Computed values

With r2SCAN meta-GGA, we obtain for C substituting for Ge at the 90° Shockley partial in Ge [Fd$\bar{3}$m] (Burgers vector 1/6⟨112⟩, line along ⟨110⟩, glide plane (111), core structure: glide set, with the single-period reconstruction, one defect per 16.1 Å of line) (remark: this method missed its lab check in Si) a defect–dislocation binding energy at E$_{F}$ = E$_{V}$ + 0.02 eV, positive for attraction of 0.82 eV and a defect–dislocation binding energy at E$_{F}$ = E$_{V}$ + 0.25 eV, positive for attraction of 0.82 eV.

Calculations on O interstitial at the As-core Lomer dislocation in AsGa [F$\bar{4}$3m] (Burgers vector 1/2⟨110⟩, line along ⟨110⟩, glide plane (001), core structure: 5/7 ring, one defect per 16.0 Å of line) with r2SCAN meta-GGA (remark: this method missed its lab check in Si; may be much too strong, as the cell's other dislocations add to the shear; the crystal between the cell's cores is strongly sheared) yield a dislocation binding energy of the defect with charge 0, positive if attractive of 1.40 eV.

Calculations on Na interstitial at the C-core 30° Shockley partial dislocation in CSi [F$\bar{4}$3m] (Burgers vector 1/6⟨112⟩, line along ⟨110⟩, glide plane (111), core structure: glide set, with its core atoms paired along the line, one defect per 12.3 Å of line) with HSE06 on r2SCAN geometries (remark: the same calculation in r2SCAN missed its lab check in Si) yield a defect–dislocation binding energy at E$_{F}$ = E$_{V}$ + 0.53 eV, positive for attraction of 4.48 eV and a defect–dislocation binding energy at E$_{F}$ = E$_{V}$ + 2.23 eV, positive for attraction of 4.48 eV.

With HSE06 on r2SCAN geometries, we obtain for As substituting for Si at the vacancy-type Frank partial dislocation in Si [Fd$\bar{3}$m] (Burgers vector 1/3⟨111⟩, line along ⟨110⟩, fault plane (111), core structure: 5/7 ring, with every atom fourfold, one defect per 15.4 Å of line) (remark: the same calculation in r2SCAN missed its lab check) a dislocation binding energy of the defect with charge +1, positive if attractive of 0.36 eV.

With HSE06 on r2SCAN geometries, we obtain for O substituting for N at an a-type threading edge dislocation (TED) in GaN [P6$_{3}$mc] (Burgers vector 1/3⟨11-20⟩, line along [0001], glide plane (1-100), core structure: 8 ring, one defect per 10.4 Å of line) (remark: the same calculation in r2SCAN missed its lab check in Si; the clean core has a lower form, which was corrected for) a dislocation binding energy of the defect with charge +1, positive if attractive of 1.15 eV.

Calculations on Cu on In's site at the P core of the 90° Shockley partial in InP [F-43m] (Burgers vector 1/6⟨112⟩, line along ⟨110⟩, glide plane (111), core structure: glide set, with the double-period reconstruction, one defect per 16.7 Å of line) with r2SCAN meta-GGA (remark: this method missed its lab check in Si; includes the potential of a charged line, which depends on the cell) yield a defect–dislocation binding energy at E$_{F}$ = E$_{V}$ + 0.49 eV, positive for attraction of 0.86 eV and a defect–dislocation binding energy at E$_{F}$ = E$_{V}$ + 1.03 eV, positive for attraction of 0.88 eV.